Simulation summary

[PBEsol on HSE06 geometries] ordered Hf0.5Zr0.5O2 [Pc], Ti_Hf-Sc_Hf associate, polar orthorhombic phase, Hf and Zr in alternate (001) planes, charge 0, spin 1/2, about C1 symmetry, nucleus: Zr with 7 O at 2.03 to 2.26 Å, 3.16 Å from the atom with the most spin (remark: not checked against measurements; a lower, rearranged state exists): quadrupole coupling eQVzz/h of ⁹¹Zr = -36.0 MHz
[PBEsol on rescaled r2SCAN geometries] Al [Fm-3m], Ru_Al-O_i pair, 108-site supercell, pair separation 3.37 Å, 2 common host neighbors, O coordinated by 4 Al (remark: not checked against measurements; may not be converged with the k-mesh): binding energy (positive if they attract) = 0.043 eV
[r2SCAN ΔSCF] rock-salt MgO, Va_O-Na_Mg associate, charge -1, atom: Mg with 5 O at 2.12 Å, 2.1 Å from the defect (remark: such values missed their lab check, which had only other elements; the frozen core may make Mg's shifts 10 to 20% too large): core-level Mg 2p binding-energy shift (relative to the perfect crystal) = -0.84 eV, initial-state part of the Mg 2p shift (relative to the perfect crystal) = -0.42 eV, final-state (screening) part of the Mg 2p shift (relative to the perfect crystal) = -0.42 eV
[r2SCAN+rVV10//rev-vdW-DF2] SiHCl2–H bond-breaking step SiH2Cl2* → SiHCl2* + H* on Si-terminated t-WSi2(112) with 4.0 N(CH3)2 nm⁻² preadsorbed, 1.24 nm² surface supercell (remark: the same calculation in rev-vdW-DF2 missed its lab check on clean surfaces' barriers; the barrier may be too high, as the path starts above the reactants' lowest state; it binds differently on the clean surface): energy of the transition state less that on the clean surface, both relative to the gas = 0.53 eV
[r2SCAN with half a core hole] In-Ga-Zn oxide (amorphous, 1:3:2 metal atomic ratio), O atom (neighbours Ga at 1.84 Å (which has 4 O), Ga at 2.08 Å (5 O), In at 2.18 Å (6 O)), pristine structure from quench run 6, 1 eV line broadening, absolute energy scale set by the measured peak of ZnO (remark: such values missed their lab check; a learned potential made the glass): onset of the O K-edge absorption (where the cross-section reaches 0.25 Mb) = 532.16 eV, centroid of the O K-edge absorption (over 528 to 548 eV) = 538.54 eV, peak energy of the O K-edge absorption (1st of 2 peaks) = 535.0 eV, peak energy of the O K-edge absorption (2nd of 2 peaks) = 540.3 eV
[HSE06 ΔSCF on r2SCAN+rVV10 geometries] pristine (10-10) facet of β-phase Si3N4, surface N atom (bonded to 2 Si, and to Ga of the adsorbate; level with the adsorbate-free surface's top heavy atom; one of 2 alike) beside reacted GaMe3 (split into CH3Ga (on N) and 2 × CH3 (on Si)), areal coverage of 0.76 per square nanometer (remark: its lab check passed, but had no case like this; other products may be lower): core-level N 1s binding energy (from the vacuum level of the adsorbate-free surface, calibrated to one measured line) = 402.76 eV, core-level N 1s binding-energy shift (relative to the substrate's own line) = -0.83 eV
[HSE06 hybrid DFT] Ge-I, Va_Ge-N_Ge associate, at the measured lattice, charge -3, C3v symmetry, local vibrational mode: the only one, 2-fold degenerate: harmonic wavenumber (64-site cell, one k-point) = 567 cm-1
[r2SCAN+rVV10] bare Mo(211) following sulfur adsorption, 6.2 × 10¹⁴ cm⁻² S added, removal of one surface atom as Mo(g), surface unit cell of 0.97 nm² (remark: not checked against measurements; an upper bound; r2SCAN+rVV10's magnetism here may be an artefact): removal energy (at the easiest site found, with any ligands taken from the surface) = 6.38 eV